Simulation summary

SOGGA predicts that the (001) surface of ZrIr4Sn6 [I-42m] (9.6 Å film) has a WF of 4.52 eV.
PBEsol gives the (001) facet of CoSeS [#198] (thickness t = 8.3 Å) a WF of 4.80 eV.
r2SCAN+SOC gives the (110) facet of ZrAu [#129] (thickness t = 12.4 Å) a WF of 4.27 eV.
PBEsol predicts that the (001) facet of Ti2VC2 [#12] (thickness t = 5.5 Å) has a WF of 3.08 eV.
r2SCAN gives the (100) facet of Sc4RuCo [#97] (thickness t = 12.5 Å) a WF of 2.64 eV.
r2SCAN predicts that a (100) slab of CuBiO3 (roughly 10 angstroms thick, using the ordered phase's crystallographic axes, outermost bismuth atoms replaced by arsenic) has a WF of 6.49 eV.
r2SCAN gives the (001) facet of Fe2Pt2Ni5 [#12] (thickness t = 6.2 Å) a WF of 5.04 eV.
BLYP gives the (11-20) surface of LaNi2In [R-3m] (11.1 Å film) a WF of 2.78 eV.
r2SCAN+D3(BJ)-ATM gives the (10-10) facet of TaAs [#194] (thickness t = 11.6 Å) a WF of 4.45 eV.
r2SCAN gives the (0001) surface of Sc4IrNi2 [R-3m] (7.2 Å film) a WF of 2.67 eV.
r2SCAN gives a (110) slab of CoPt5 (~8 Å thick ({100} of the parent cubic lattice), outermost Co replaced by Ir) (remark: doubtful) a WF of 5.62 eV.
HSE06 predicts that the (010) facet of La4RuAu [#15] (thickness t = 12.7 Å) has a WF of 2.93 eV.
PBEsol gives the (001) surface of FeAlGe [P4/nmm] (10.9 Å film) a WF of 4.18 eV.
LDA gives the (110) facet of Sc2Cu2Sn [#65] (thickness t = 7.9 Å) a WF of 3.52 eV.
HSE06 gives a (100) slab of Au3Ag8 (~9 Å slab cut parallel to the {510} planes of the cubic parent structure) a WF of 4.13 eV.
r2SCAN-L gives a (100) slab of WAgCu (slab thickness of about 11 Å) a WF of 4.37 eV.
LDA predicts that the (10-10) surface of Nb2Co3Sn [P63/mmc] (8.6 Å film) has a WF of 4.05 eV.
HSEsol+SOC predicts that the (11-20) facet of BaRhCu2 [#160] (thickness t = 6.4 Å) has a WF of 3.03 eV.
HISS gives the (11-20) facet of HfAuZn4 [#191] (thickness t = 6.4 Å) a WF of 4.56 eV.
HSE06 predicts that the (100) surface of Ag3Sn [I4/mmm] (8.4 Å film) has a WF of 4.27 eV.
r2SCAN gives the (010) facet of La2AgCu [#31] (thickness t = 22.4 Å) a WF of 2.39 eV.
PBEsol gives the (110) facet of ScHfAg [#62] (thickness t = 8.5 Å) a WF of 3.45 eV.
rMS-RPBEl gives the (110) surface of AgIn5 [P4/mmm] (4.6 Å film) a WF of 3.92 eV.
r2SCAN+SOC predicts that the (001) facet of Pt7Ag4 [#12] (thickness t = 13.4 Å) has a WF of 5.44 eV.
mBEEF predicts that the (110) facet of RhIn2 [#225] (thickness t = 11.1 Å) has a WF of 4.37 eV.
PBEsol predicts that the (100) facet of Ti2NiZn5 [#139] (thickness t = 3.8 Å) has a WF of 4.07 eV.
LDA predicts that the (111) facet of AuCu3-type YTl3 (thickness t = 5.4 Å) has a WF of 3.88 eV.
PBEsol predicts that the (010) facet of Sr3Pd2As3 [#63] (thickness t = 11.2 Å) has a WF of 3.26 eV.
r2SCAN predicts that the (001) facet of PtCuAl4 [#12] (thickness t = 14.1 Å) has a WF of 4.52 eV.
r2SCAN gives the (11-20) surface of Hf3NbAl2C2 [P3m1] (4.8 Å film) a WF of 3.68 eV.
r2SCAN predicts that a (10-11) slab of Fe3Ga2 (thickness ~8 Å, Ru replacing the outermost Fe atoms) (remark: doubtful) has a WF of 4.51 eV.
HSE06 gives the (001) facet of PtNiZn3 [#15] (thickness t = 8.6 Å) a WF of 4.75 eV.